First-principles data

Task: estimate the revPBE result for an atomically thin sheet of vanadium trichloride [R-3] (1L nanosheet).
Answer: electron work function 5.62 eV

Q: What does LDA give for a (11-20)-oriented surface of CuInPI [R3m] (6.2 Å thick layer)?
A: The surface energy per unit area is 0.54 J m-2.

Task: estimate the LDA result for a sheet of Hf2ZrS5Te [Cm] (2 layers) (remark: doubtful).
Answer: electronic density of states near the Fermi level (within about 0.2 eV) 0.118 states/eV per atom

Q: What does LDA give for Sb substituting for S in a sheet of Nb2CS2 (7.14% Sb) (remark: doubtful)?
A: The electron work function is 5.88 eV.

Q: What does PBEsol give for Pt_Au in pyrite-type gold diantimonide (1 out of 8) (remark: doubtful: it includes the strain energy of another functional's geometry)?
A: The substitution energy E_sub is -1.10 eV.

Task: estimate the LDA result for Zn substituting for Ga (site 1 of 5) in Ga5AlP5As [Pm] (1 in 10).
Answer: substitution energy E_sub 0.85 eV

Task: estimate the PBEsol result for a (001)-oriented surface of zirconium orthogermanate [I41/a] (10.5 Å thick layer).
Answer: valence band maximum below the vacuum level 7.53 eV

When AlN (P63mc) is measured, the ionisation energy is 9.5 eV (air-exposed epitaxial film, unchanged after sputter and anneal, synchrotron ARUPS).
Q: What does revPBE give for a (110)-oriented surface of aluminium nitride [F-43m] (10.8 Å thick layer)?
A: The valence band maximum below the vacuum level is 5.45 eV.

Q: What does LDA give for molybdenum mononitride [P63/mmc]?
A: The electronic density of states near the Fermi level (within about 0.4 eV) is 0.405 states/eV per atom.

Task: estimate the PBEsol result for NiPdAl4O8 [F-43m].
Answer: calculated electronic band gap 0.00 eV

Q: What does SevenNet-0+D3(BJ) (machine-learned potential) give for the strontium hafnium niobium oxide SrHfNb2O8 [Cm]?
A: The average volume per atom is 13.8 Å³/atom.

Q: What does LDA give for an atomically thin sheet of Al4Ga2Se3S3 (remark: doubtful)?
A: The harmonic average of the effective mass of holes over crystal directions is 2.743 m_e.